DFT results

formula  case  functional  remark  result
Y on Ta's site in amorphous Ta4N  mean over sites  PBEsol on r2SCAN geometries  not checked against measurements; a learned potential made the glass; only 1 site gave a value; sites were chosen for an easy hop of the host's atom  barrier to hop into a neighbouring Ta vacancy 0.22 eV; activation energy of the vacancy hop relative to Ta's own (barrier difference less binding) -1.51 eV
Ge substituted at the Ta position in non-crystalline Ta50N32O18  site-averaged  RPBE on r2SCAN geometries  not checked against measurements; a learned potential made the glass; some hops end in hardly any well; sites were chosen for an easy hop of the host's atom  barrier to hop into a neighbouring Ta vacancy 1.89 eV
Li substituted at the Ta position in non-crystalline Cu50Ta50  site-averaged  r2SCAN  not checked against measurements; a learned potential made the glass; some hops end in hardly any well; only 1 site gave a value; sites were chosen for an easy hop of the host's atom  barrier to hop into a neighbouring Ta vacancy 0.07 eV
B substituted at the Ta position in non-crystalline Ni50Ta50  site-averaged  PBEsol on r2SCAN geometries  not checked against measurements; a learned potential made the glass; only 1 site gave a value; sites were chosen for an easy hop of the host's atom  barrier to hop into a neighbouring Ta vacancy 0.93 eV